DFT results

When SrCuGa3 in Cmcm is calculated with DFT (r2SCAN), the mean Bader basin volume (Sr) is 18.6 Å³, the mean Bader basin volume (Cu) is 18.3 Å³ and the mean Bader basin volume (Ga) is 20.4 Å³.
When C₃₈H₃₈O₄ in P1̄, No. 2 is calculated with r²SCAN+rVV10, the mean Bader basin volume (C) is 10.4 Å³, the mean Bader basin volume (H) is 6.3 Å³ and the mean Bader basin volume (O) is 15.7 Å³.
When YSeI in Pmmn, No. 59 is calculated with r²SCAN+rVV10, the mean Bader basin volume (Y) is 15.4 Å³, the mean Bader basin volume (Se) is 37.8 Å³ and the mean Bader basin volume (I) is 51.6 Å³.
We ran DFT (r2SCAN) on Y₅PdAl₄ in P4/mmm, No. 123 and found that its mean Bader basin volume (Y) is 17.2 Å³, its mean Bader basin volume (Pd) is 28.4 Å³ and its mean Bader basin volume (Al) is 28.9 Å³.